[r2SCAN] α-quartz SiO2 (P3221), vacancy of O next to a vacancy of O, charge +2 (remark: the vacancy's electrons may be shared out unevenly): net Bader charge of one oxygen atom located 2.4 Å from the centre of the defect = -1.60 e, net Bader charge of one silicon atom located 2.5 Å from the centre of the defect = 3.21 e, net Bader charge of one oxygen atom located 2.6 Å from the centre of the defect = -1.61 e, net Bader charge of one oxygen atom located 2.7 Å from the centre of the defect = -1.60 e, net Bader charge of one oxygen atom located 2.8 Å from the centre of the defect = -1.58 e, net Bader charge of one silicon atom located 2.9 Å from the centre of the defect = 1.81 e
[r²SCAN on r²SCAN+rVV10 geometries] hydroxylated α-Al2O3(0001), with 15.3 bridging OH per nm², surface O atom (bonded to 2 Al, and to Hf of the adsorbate; level with the adsorbate-free surface's top heavy atom) beside the adsorbed product of the step O-H* + Hf(OMe)4 → O-Hf(OMe)3* + MeOH, coverage 0.73 per nm² (remark: the product may have lower forms): Bader charge on O in the ground state = -1.50 e, final-state Bader charge of O, including the core-hole charge = -0.87 e
[r²SCAN on r²SCAN+rVV10 geometries] hydroxylated wurtzite ZnO(0001), with 5.6 bridging OH per nm², surface O atom (bonded to Zn, and to Zr of the adsorbate; accepting an H bond from O; 0.5 Å above the adsorbate-free surface's top heavy atom) beside the adsorbed product of the step O-H* + Zr(NMe2)4 → O-Zr(NMe2)3* + HNMe2, coverage 0.92 per nm² (remark: the slab has an unscreened polarization field; the product may have lower forms): Bader charge on O in the ground state = -1.22 e, final-state Bader charge of O, including the core-hole charge = -0.76 e
[r2SCAN] Pt/a-SiO2/Pt junction with (111)-oriented electrodes, O atom (bonded to 2 Si at 1.61 Å with an angle of 144°; 5.1 Å into the amorphous SiO2 from the electrode's outer plane) in a stack (remark: one small model of the interface; the stack has a lower, rebuilt form): Bader charge on O in the ground state = -1.69 e, number of extra electrons on the core-ionised atom in bands within approximately 1 eV of the Fermi level = 0.00
[r²SCAN on r²SCAN+rVV10 geometries] bare a-InGaZnO4, surface O atom (bonded to Ga and 2 In; 2.9 Å below the adsorbate-free surface's top heavy atom) beside reacted InEt3 (split into C4H10In (on O) and C2H5 (on In)), coverage 0.86 per nm² (remark: one small patch, and a learned potential made the glass; other products may be lower): Bader charge on O in the ground state = -1.26 e, final-state Bader charge of O, including the core-hole charge = -0.79 e
[r²SCAN on r²SCAN+rVV10 geometries] hydroxylated (-111) surface of monoclinic HfO2 with 2.3 terminal and 2.3 bridging OH groups per nm², O atom (bonded to C, and to Hf of the surface; O-C 1.28 Å, O-surface Hf 2.22 Å) of intact adsorbed Mo(CO)6, coverage 0.76 per nm² (remark: a bond of the surface opens): Bader charge on O in the ground state = -1.24 e, final-state Bader charge of O, including the core-hole charge = -0.74 e, core-hole-induced increase in the adsorbate's Bader electron count (overestimates CT) = 0.26
[r2SCAN] amorphous SiO2 between Mo(110) electrodes with 1.8 more O per nm², O atom (bonded to 2 Si at 1.62 to 1.72 Å and 1 Mo at 2.42 Å; 2.3 Å into the amorphous SiO2 from the electrode's outer plane) in a stack (remark: one small model of the interface; the stack has a lower, rebuilt form): Bader charge on O in the ground state = -1.69 e, number of extra electrons on the core-ionised atom in bands within approximately 1 eV of the Fermi level = -0.01
[r2SCAN] monoclinic ZrO2 (P21/c), Cl on O's site next to interstitial H, charge +2, on the O site with 3 Zr at 2.05 to 2.16 Å: net Bader charge of one oxygen atom located 0.9 Å from the centre of the defect = -1.35 e, net Bader charge of one zirconium atom located 1.9 Å from the centre of the defect = 2.60 e, net Bader charge of one zirconium atom located 2.4 Å from the centre of the defect = 2.65 e, net Bader charge of one oxygen atom located 2.6 Å from the centre of the defect = -1.35 e, net Bader charge of one oxygen atom located 2.9 Å from the centre of the defect = -1.35 e, net Bader charge of one zirconium atom located 2.9 Å from the centre of the defect = 2.66 e
[r²SCAN on r²SCAN+rVV10 geometries] NH2/NH-terminated β-Si3N4(0001) with 6.0 NH2 nm⁻² and 6.0 NH nm⁻², O atom (bonded to C; accepting an H bond from N, accepting an H bond from O) of intact adsorbed hexafluoroacetylacetone (enol), coverage 0.67 per nm² (remark: at best metastable, as a reacted form is lower): Bader charge on O in the ground state = -1.21 e, final-state Bader charge of O, including the core-hole charge = -0.70 e, core-hole-induced increase in the adsorbate's Bader electron count (overestimates CT) = 0.16
[r²SCAN on r²SCAN+rVV10 geometries] gaseous triethoxyborane (B(OEt)3), O atom (bonded to B and C; one of 3 alike), isolated molecule: Bader charge on O in the ground state = -1.38 e, final-state Bader charge of O, including the core-hole charge = -0.78 e
[r²SCAN on r²SCAN+rVV10 geometries] 4H-SiC(0001) with a monolayer of OH (one on each top Si site), surface O atom (bonded to H and Si, and to O of the adsorbate; donating an H bond to O; level with the adsorbate-free surface's top heavy atom) beside adsorbed atomic O, coverage 1.02 per nm² (remark: an idealized termination; at best metastable, as a reacted form is lower): Bader charge on O in the ground state = -1.00 e
[r2SCAN] monoclinic Ga2O3, O vacancy next to a Mg substitutional on Ga, charge -1, on the O site with 3 Ga at 1.84 to 1.94 Å and the Ga site with 6 O at 1.94 to 2.07 Å (remark: the vacancy's electrons may be shared out unevenly): average net Bader charge of 2 oxygen atoms at a distance of 2.2 Å from the defect centre = -1.36 e, average net Bader charge of 2 oxygen atoms at a distance of 2.3 Å from the defect centre = -1.36 e, average net Bader charge of 2 gallium atoms at a distance of 2.4 Å from the defect centre = 1.29 e, net Bader charge of one oxygen atom located 2.9 Å from the centre of the defect = -1.31 e, net Bader charge of one oxygen atom located 3.0 Å from the centre of the defect = -1.36 e, average net Bader charge of 3 oxygen atoms at a distance of 3.1 Å from the defect centre = -1.30 e